{"formula": "Ru2LaGeSi", "sg": "I4mm, no. 107", "xc": "phonons alone in PBEsol, at 300 K", "electron mean free path at 300 K [nm]": 9.9}
{"formula": "CuIn3Ir2S8", "sg": "Imm2", "xc": "DFT (r2SCAN)", "formation energy per atom [eV atom⁻¹]": -0.62}
{"formula": "C15 Pt2La", "sg": "Fd-3m, no. 227", "xc": "DFT (r2SCAN)", "theoretical density [g/cc]": 14.68, "formation energy with respect to competing phases [meV per atom]": 10, "atomization energy per atom [eV atom⁻¹]": 6.25, "electronic density of states at the Fermi level N(EF) [per eV per atom]": 0.30}
{"formula": "SrO2C2N2", "sg": "Fdd2, no. 43", "xc": "DFT (r2SCAN)", "formation energy per atom [eV atom⁻¹]": -1.25}
{"formula": "BeCO3·H2O", "sg": "P1, no. 1", "xc": "r²SCAN+rVV10", "formation energy per atom [eV atom⁻¹]": -1.69}
{"formula": "Cr2FeSe4", "sg": "C2/m, no. 12", "xc": "DFT (r2SCAN)", "calculated direct gap Eg^dir [eV]": 0.58}
{"formula": "Lu2PbS4", "sg": "Pnma, no. 62", "xc": "r²SCAN, of the electrons alone, at long wavelengths", "real part of the refractive index": 2.703, "refractive index anisotropy (Δn)": 0.016}
{"formula": "YLi9", "sg": "R-3m, no. 166", "xc": "DFT-PBEsol", "net magnetization [μB/atom]": 0.00}